triclinic scandium tantalum sulfide Sc2TaS5 (P-1, triclinic) / r²SCAN+rVV10 / E_form: -1.75 eV per atom
orthorhombic copper nickel platinum oxide CuNi2PtO5 (Cmmm, orthorhombic) / r²SCAN+U / E_form: -0.94 eV per atom
trigonal gallium telluride Ga3Te2 (P-3m1, trigonal) / r²SCAN+rVV10 / E_form: -0.31 eV per atom
orthorhombic Ag2Mg2O5Si (Ama2, orthorhombic) / r²SCAN / E_form: -2.17 eV per atom
cubic titanium selenide TiSe2 (Fd-3m, cubic) / r²SCAN+rVV10 / E_form: -1.28 eV per atom
GeSe2S (P3221) / r²SCAN / E_form: -0.20 eV per atom
Li2NiSi2 (P-3m1) / r²SCAN / E_form: -0.33 eV per atom
orthorhombic B6P (Cmce, orthorhombic) / r²SCAN+rVV10 / E_form: -0.32 eV per atom [lab value: B6P (R-3m): formation enthalpy = -129.7 kJ/mol (298 K, from white phosphorus; uncertainty up to 25 kcal/mol; assumed Debye temperature used, vapour equilibrium)]
monoclinic ordered CaFeAs1.5P0.5 (Pm, monoclinic) / r²SCAN / E_form: -0.77 eV per atom
thiospinel CuS4Ti2 / r²SCAN / E_form: -1.36 eV per atom
orthorhombic tantalum rhodium germanide TaRh3Ge3 (Pnma, orthorhombic) / r²SCAN / E_form: -0.38 eV per atom
Pd5Ag2Si3 (P1) / r²SCAN / E_form: -0.47 eV per atom